PW6B95-D3(BJ)//ωB97X-D3(BJ) run on the product complex of the gas-phase ligand exchange WF6 + GeH4 → WHF5 + GeH3F, singlet (remark: not checked against measurements) finished: enthalpy change from the free reactants at 298 K = 72.4 kJ mol⁻¹
r2SCAN-D4//ωB97X-D3(BJ) run on intermediate of the gas-phase ligand exchange Ti(CH3)CpCl2 + Al(CH3)3 → Ti(CH3)2CpCl + Al(CH3)2Cl, singlet state, old and new bonds both present (remark: not checked against measurements) finished: enthalpy change from the free reactants at 298 K = -17.2 kJ mol⁻¹
PW6B95-D3(BJ)//ωB97X-D3(BJ) run on reactant complex of the gas-phase abstraction Sc(Me-amd)Cp2 + OH → Sc(CH3NC(CH3)NCH2)Cp2 + H2O, doublet; Me-amd: N,N'-dimethylacetamidinate (remark: not checked against measurements) finished: enthalpy change from the free reactants at 298 K = -132.6 kJ mol⁻¹
r2SCAN-D4//ωB97X-D3(BJ) run on product-side complex in the gas-phase protolytic ligand exchange TaH3(CH3O)2 + H2 → TaH4(CH3O) + CH3OH, spin singlet (remark: not checked against measurements) finished: enthalpy change from the free reactants at 298 K = 122.1 kJ mol⁻¹
r2SCAN-D4//ωB97X-D3(BJ) run on reactant complex (RC) of the protolysis Nb(NH2)3F2(g) + NH3(g) → Nb(NH2)4F(g) + HF(g), spin singlet (remark: not checked against measurements) finished: enthalpy change from the free reactants at 298 K = -56.7 kJ mol⁻¹
ωB97M-V//ωB97X-D3(BJ) run on reactant complex of the gas-phase oxygen transfer Ir(C2H4)(acac) + N2O → IrO(C2H4)(acac) + N2, singlet; acac: acetylacetonate (remark: not checked against measurements; strong spin-orbit coupling is left out) finished: enthalpy change from the free reactants at 298 K = -127.2 kJ mol⁻¹
PBE0-D3(BJ)//ωB97X-D3(BJ) run on association complex formed by HfH3(CH3O) and BH3 in the gas phase before they exchange ligands to yield HfH4 and BH2OCH3, spin singlet (remark: not checked against measurements) finished: enthalpy change from the free reactants at 298 K = -249.9 kJ mol⁻¹
r2SCAN-D4//ωB97X-D3(BJ) run on reactant complex of the gas-phase ligand exchange Ru(acac)3 + BH3 → RuH(acac)2 + BH2OC(CH3)(CHC(CH3)(O)), doublet; acac: acetylacetonate (remark: not checked against measurements) finished: enthalpy change from the free reactants at 298 K = -74.1 kJ mol⁻¹
ωB97M-V//ωB97X-D3(BJ) run on reactant complex of the gas-phase ligand exchange Hf(N(CH3)2)3Cp + Al(CH3)3 → Hf(N(CH3)2)2(CH3)Cp + Al(N(CH3)2)(CH3)2, spin singlet (remark: not checked against measurements) finished: enthalpy change from the free reactants at 298 K = -101.4 kJ mol⁻¹
PBE0-D3(BJ)//ωB97X-D3(BJ) run on product complex of the gas-phase ligand exchange Pt(CH3)2(cod) + BCl3 → Pt(CH3)(cod)Cl + BCl2CH3, singlet; cod: 1,5-cyclooctadiene (remark: not checked against measurements) finished: enthalpy change from the free reactants at 298 K = -88.9 kJ mol⁻¹
PBE0-D3(BJ)//ωB97X-D3(BJ) run on entrance-channel complex for gas-phase formation of Rh(SiClF2)Cl2 from RhCl3 and SiF2 by insertion, spin singlet (remark: not checked against measurements; a ground state's spin is unsure) finished: enthalpy change from the free reactants at 298 K = -51.6 kJ mol⁻¹
PW6B95-D3(BJ)//ωB97X-D3(BJ) run on product complex of the gas-phase abstraction MoHCp(CO)3 + O → MoCp(CO)3 + OH, triplet state (remark: not checked against measurements) finished: enthalpy change from the free reactants at 298 K = -266.4 kJ mol⁻¹
ωB97M-V//ωB97X-D3(BJ) run on reactant complex of the gas-phase abstraction MoH2(EtCp)2 + OH → MoH(EtCp)2 + H2O, doublet state (remark: not checked against measurements) finished: enthalpy change from the free reactants at 298 K = -137.0 kJ mol⁻¹
PW6B95-D3(BJ)//ωB97X-D3(BJ) run on pre-reaction complex of the gas-phase abstraction Al(N(CH3)2)3 + CH3 → Al(CH3NCH2)(N(CH3)2)2 + CH4, doublet state (remark: not checked against measurements) finished: enthalpy change from the free reactants at 298 K = -103.8 kJ mol⁻¹
PBE0-D3(BJ)//ωB97X-D3(BJ) run on reactant complex of the gas-phase abstraction Rh(Me-amd)(CO)2 + F → Rh(CH3NC(CH2)NCH3)(CO)2 + HF, doublet; Me-amd: N,N'-dimethylacetamidinate (remark: not checked against measurements) finished: enthalpy change from the free reactants at 298 K = -210.2 kJ mol⁻¹
PW6B95-D3(BJ)//ωB97X-D3(BJ) run on the reactant complex of the gas-phase reaction MoO2(acac)2 + SiH(NH2)3 → MoH(O)(OSi(NH2)3)(acac)2, singlet; second reactant: a molecular model of a hydride on nitride; surface modeled: silicon nitride; acac: acetylacetonate (remark: not checked against measurements) finished: enthalpy change from the free reactants at 298 K = -29.9 kJ mol⁻¹
r2SCAN-D4//ωB97X-D3(BJ) run on product complex of the gas-phase ligand exchange Rh(Me-amd)(CO)2 + Zn(C2H5)2 → Rh(C2H5)(CO)2 + Zn(Me-amd)(C2H5), singlet; Me-amd: N,N'-dimethylacetamidinate (remark: not checked against measurements) finished: enthalpy change from the free reactants at 298 K = -117.8 kJ mol⁻¹
PW6B95-D3(BJ)//ωB97X-D3(BJ) run on ligand-transfer intermediate in the gas-phase reaction ScCl3 + Ga(CH3)3 → Sc(CH3)Cl2 + Ga(CH3)2Cl, singlet state, old and new bonds both present (remark: not checked against measurements) finished: enthalpy change from the free reactants at 298 K = -118.9 kJ mol⁻¹
PW6B95-D3(BJ)//ωB97X-D3(BJ) run on RuH(PF3)4···H2O product complex formed by gas-phase abstraction from RuH2(PF3)4 by OH, doublet state (remark: not checked against measurements) finished: enthalpy change from the free reactants at 298 K = -196.3 kJ mol⁻¹
PBE0-D3(BJ)//ωB97X-D3(BJ) run on association complex formed by SiH(OCH3)3 and AlH3 in the gas phase before they exchange ligands to yield SiH2(OCH3)2 and AlH2(CH3O), spin singlet (remark: not checked against measurements) finished: enthalpy change from the free reactants at 298 K = -93.4 kJ mol⁻¹
PW6B95-D3(BJ)//ωB97X-D3(BJ) run on VCl3···CH3Cl product complex formed by gas-phase abstraction from VCl4 by CH3, triplet state (remark: not checked against measurements) finished: enthalpy change from the free reactants at 298 K = -155.4 kJ mol⁻¹
PBE0-D3(BJ)//ωB97X-D3(BJ) run on product complex of the gas-phase reaction MoH2Cp2 + SiH(NH2)3 → MoH3Cp + Si(NH2)3(cyclo[CHCHCHCHCH]), singlet; second reactant: a molecular model of a hydride on nitride; surface modeled: silicon nitride (remark: not checked against measurements) finished: enthalpy change from the free reactants at 298 K = 53.0 kJ mol⁻¹
PW6B95-D3(BJ)//ωB97X-D3(BJ) run on product complex of the gas-phase protolysis Ir(CH2CHCHCH2)Cp + HI → Ir(CH2CHCHCH2)I + CpH, spin singlet (remark: not checked against measurements) finished: enthalpy change from the free reactants at 298 K = -57.2 kJ mol⁻¹
PBE0-D3(BJ)//ωB97X-D3(BJ) run on reactant complex (RC) of the protolysis Hf(NH2)Cl3(g) + NH3(g) → Hf(NH2)2Cl2(g) + HCl(g), spin singlet (remark: not checked against measurements) finished: enthalpy change from the free reactants at 298 K = -88.4 kJ mol⁻¹
ωB97M-V//ωB97X-D3(BJ) run on ligand-transfer intermediate in the gas-phase reaction WO2Cl2 + BBr3 → WO2BrCl + BBr2Cl, singlet state, old and new bonds both present (remark: not checked against measurements) finished: enthalpy change from the free reactants at 298 K = 24.7 kJ mol⁻¹
ωB97M-V//ωB97X-D3(BJ) run on complex of V(N(CH3)2)3(CH3O) with HN(CH3)2 formed in the gas-phase protolysis of V(N(CH3)2)4 by CH3OH, doublet state (remark: not checked against measurements) finished: enthalpy change from the free reactants at 298 K = -59.0 kJ mol⁻¹
ωB97M-V//ωB97X-D3(BJ) run on reactant complex (RC) of the protolysis Al(CH3O)2(CH3)(g) + CH3OH(g) → Al(CH3O)3(g) + CH4(g), spin singlet (remark: not checked against measurements) finished: enthalpy change from the free reactants at 298 K = -89.2 kJ mol⁻¹
PBE0-D3(BJ)//ωB97X-D3(BJ) run on an intermediate of the gas-phase ligand exchange Ta((CH3)3CN)(N(CH3)2)3 + BH3 → TaH((CH3)3CN)(N(CH3)2)2 + BH2N(CH3)2, singlet, with both the old and the new bonds (remark: not checked against measurements) finished: enthalpy change from the free reactants at 298 K = -200.6 kJ mol⁻¹
r2SCAN-D4//ωB97X-D3(BJ) run on reactant complex (RC) of the protolysis Sc(OH)Br2(g) + H2O(g) → Sc(OH)2Br(g) + HBr(g), spin singlet (remark: not checked against measurements) finished: enthalpy change from the free reactants at 298 K = -113.2 kJ mol⁻¹
r2SCAN-D4//ωB97X-D3(BJ) run on reactant complex of the gas-phase ligand exchange SiH2(CH2CH3)(N(CH3)2) + Zn(C2H5)2 → SiH(CH2CH3)2(N(CH3)2) + ZnH(C2H5), spin singlet (remark: not checked against measurements) finished: enthalpy change from the free reactants at 298 K = -29.4 kJ mol⁻¹
ωB97M-V//ωB97X-D3(BJ) run on reactant complex (RC) of the protolysis Ga(C2H5)(NH2)2(g) + NH3(g) → Ga(NH2)3(g) + C2H6(g), spin singlet (remark: not checked against measurements) finished: enthalpy change from the free reactants at 298 K = -56.4 kJ mol⁻¹
PW6B95-D3(BJ)//ωB97X-D3(BJ) run on product-side complex in the gas-phase protolytic ligand exchange GaHF2 + H2 → GaH2F + HF, spin singlet (remark: not checked against measurements) finished: enthalpy change from the free reactants at 298 K = 32.7 kJ mol⁻¹